DFT results

| compound | space group | method | result |
|---|---|---|---|
| YCd3 intermetallic | Fm-3m | r2SCAN | Y 4d PDOS at E_F (states/eV/Y atom) 0.66; Cd 4d PDOS at E_F (states/eV/Cd atom) 0.008 |
| zirconium indium nitride (Zr2InN) | R-3m | r2SCAN | Zr 4d PDOS at E_F (states/eV/Zr atom) 0.67; In 5s PDOS at E_F (states/eV/In atom) 0.018; In 5p PDOS at E_F (states/eV/In atom) 0.16; N 2p PDOS at E_F (states/eV/N atom) 0.061 |
| YMg5Ni2 intermetallic | Immm | r2SCAN | Y 4d PDOS at E_F (states/eV/Y atom) 0.97; Ni 3d PDOS at E_F (states/eV/Ni atom) 0.50 |
| Gd3Ag3Ge2Si | P-62m | r2SCAN | Gd 5d PDOS at E_F (states/eV/Gd atom) 0.13; Gd 4f PDOS at E_F (states/eV/Gd atom) 0.007; Ag 4d PDOS at E_F (states/eV/Ag atom) 0.015; Ge 4s PDOS at E_F (states/eV/Ge atom) 0.001; Ge 4p PDOS at E_F (states/eV/Ge atom) 0.039; Si 3p PDOS at E_F (states/eV/Si atom) 0.16 |
| TaFe2Zn intermetallic | Fm-3m | r2SCAN | Ta 5d PDOS at E_F (states/eV/Ta atom) 0.83; Fe 3d PDOS at E_F (states/eV/Fe atom) 1.59; Zn 3d PDOS at E_F (states/eV/Zn atom) 0.024 |
| lanthanum iridium germanide (La4Ir4Ge3) | C2/c | r2SCAN | La 5d PDOS at E_F (states/eV/La atom) 0.32; La 4f PDOS at E_F (states/eV/La atom) 0.049; Ir 5d PDOS at E_F (states/eV/Ir atom) 0.21; Ge 4s PDOS at E_F (states/eV/Ge atom) 0.018; Ge 4p PDOS at E_F (states/eV/Ge atom) 0.20 |
| Ni3Pd13 | Amm2 | r2SCAN | Ni 3d PDOS at E_F (states/eV/Ni atom) 0.60; Pd 4d PDOS at E_F (states/eV/Pd atom) 0.82 |
| Mg4VPt15 | P4/mmm | r2SCAN | V 3d PDOS at E_F (states/eV/V atom) 1.51; Pt 5d PDOS at E_F (states/eV/Pt atom) 0.83 |
| nickel iron oxide (Ni2FeO4) | Fd-3m | r2SCAN+U | Ni 3d PDOS at E_F (states/eV/Ni atom) 0.37; Fe 3d PDOS at E_F (states/eV/Fe atom) 0.18; O 2p PDOS at E_F (states/eV/O atom) 0.41 |
| Ba3Rh4Zn4 | I-43m | r2SCAN | Ba 5d PDOS at E_F (states/eV/Ba atom) 0.039; Rh 4d PDOS at E_F (states/eV/Rh atom) 0.096; Zn 3d PDOS at E_F (states/eV/Zn atom) 0.002 |
| MnAu5 intermetallic | P4/mmm | r2SCAN | Mn 3d PDOS at E_F (states/eV/Mn atom) 0.31; Au 5d PDOS at E_F (states/eV/Au atom) 0.079 |
| Fe4Rh4Pt5 intermetallic | I4/m | r2SCAN | Fe 3d PDOS at E_F (states/eV/Fe atom) 0.56; Rh 4d PDOS at E_F (states/eV/Rh atom) 1.04; Pt 5d PDOS at E_F (states/eV/Pt atom) 0.47 |
| caesium graphite | P6/mmm | r2SCAN | C 2p PDOS at E_F (states/eV/C atom) 0.18 |
| V4C3 | R-3m | r2SCAN | V 3d PDOS at E_F (states/eV/V atom) 0.89; C 2p PDOS at E_F (states/eV/C atom) 0.089 |
| LaY2Rh9 intermetallic | R-3m | r2SCAN | La 5d PDOS at E_F (states/eV/La atom) 0.41; La 4f PDOS at E_F (states/eV/La atom) 0.063; Y 4d PDOS at E_F (states/eV/Y atom) 0.25; Rh 4d PDOS at E_F (states/eV/Rh atom) 1.00 |
| barium rhodium oxide (Ba4RhO) | Cmcm | r2SCAN | Ba 5d PDOS at E_F (states/eV/Ba atom) 0.51; Rh 4d PDOS at E_F (states/eV/Rh atom) 0.19; O 2p PDOS at E_F (states/eV/O atom) 0.053 |